We ran EAM (force field) on tetragonal MgAg2Cu in I4/mmm (-1.2% biaxial strain parallel to (110)) (remark: without LO-TO splitting) and found that its top optical phonon is 326 cm⁻¹.

We ran SOGGA11 on orthorhombic Hg3ZnTe4 in Amm2 (external pressure of 2 GPa) (remark: without LO-TO splitting) and found that its top optical phonon is 181 cm⁻¹.

We ran DFT (PBEsol) on orthorhombic Ga2AlSb2As in Imm2 and found that its volume is 26.7 Å³ per atom.

We ran PET-OMat-S (machine-learned potential) on La2Pd3Ge in R-3m and found that its elastic constant C44 is 6.38 GPa, its Poisson's ratio (Hill average) is 0.423, its longitudinal speed of sound in a polycrystal is 3.522 km/s, its transverse speed of sound in a polycrystal is 1.284 km/s and its elastic Debye temperature is 158.7 K.

We ran PET-OMat-S (machine-learned potential) on hexagonal Au3Ag2In in P-6m2 and found that its lowest optical phonon at the zone centre (negative if imaginary) is 32.21 cm⁻¹.

We ran r2SCAN meta-GGA on tetragonal Pd2PtAl3 in P4/mmm and found that its density is 9.476 g/cm³, its mean distance to the nearest neighbour is 2.645 Å, its lattice constant a is 3.067 Å, its lattice constant c is 9.108 Å and its mean distance from the Pt site to its 8 nearest neighbours is 2.648 Å.

When rhombohedral Na2LaTlI6 in R3 is calculated with PET-OMAD-S (machine-learned potential), the energy of formation is -1.27 eV per atom.

When WFe3Si2 in P4/mmm (+1.5% uniaxial strain along [100], other dimensions held) is calculated with HSE06 hybrid DFT (remark: without LO-TO splitting), the top optical phonon is 467 cm⁻¹.